Calculated properties

When rhombohedral NiS is calculated with LAK, the spin moment of Ni is 1.07 μB. Experimentally, NiS (B8, P63/mmc) has an ordered moment of 1.5 μB (for Ni, 0 K).
When 1T-NiTe$_{2}$ (P$\bar{3}$m1, no. 164) is calculated with rVV10, the spin moment of Ni is 0.00 μB.